Simulation summary

Task: estimate the HSE06 result for W$_2$NiAl$_3$ in R$\bar{3}$m (under uniaxial strain of -3% in the [0001] direction).
Answer: calculated bandgap energy 0.00 eV

Task: estimate the r2SCAN result for MgSnSe$_2$ in P$\bar{3}$m1 (constrained to the MgGeSe$_2$ lattice).
Answer: calculated bandgap energy 0.19 eV

Task: estimate the r2SCAN+rVV10 result for LiCrSe$_2$ in R3m.
Answer: calculated bandgap energy 0.96 eV

Task: estimate the HSE03 result for Hf$_4$N in Pm$\bar{3}$m (under uniaxial strain of -1.5% in the [001] direction).
Answer: calculated bandgap energy 0.00 eV